{"compound": "4H-SiC", "space_group": "P63mc", "system": "Be on C's site, 4H polytype, quasi-cubic (k) C site, charge +4, Be relaxed off the site, like an interstitial beside a vacancy", "method": "PBEsol", "remark": "from a small supercell, whose images affect the defect strongly", "Be–Si distance (6th nearest Si among the neighbors of Be and of its original site) [Å]": 2.40, "radial force constant for the 6th shortest Be–Si contact (counting Si atoms neighbouring Be or its unrelaxed site) [eV/Å²]": 2.7, "Be–Si distance (7th nearest Si among the neighbors of Be and of its original site) [Å]": 4.00, "radial force constant for the 7th shortest Be–Si contact (counting Si atoms neighbouring Be or its unrelaxed site) [eV/Å²]": 1.0}